- bond scission of adsorbed SiBr4 that gives SiBr3* and Br* on molybdenum (321): r2SCAN+rVV10//rev-vdW-DF2 (remark: the same calculation in rev-vdW-DF2 missed its lab check; it probably has a faster way to split; no saddle, as the path falls straight to the products; a reactant or product has no intact minimum) peak energy of the proposed reaction pathway with respect to the gaseous reactant -2.61 eV
- formation of 2 O* from O2* on Ru(0001) carrying 1.9 EtCp groups/nm², 1.59 nm² of surface per periodic cell: rev-vdW-DF2 (remark: this method missed its lab check on clean surfaces' barriers; any barrier to entering the layer is left out; no saddle, as the path falls straight to the products; the top lies below the separated reactants or products) peak energy of the proposed reaction pathway with respect to the gaseous reactant -2.57 eV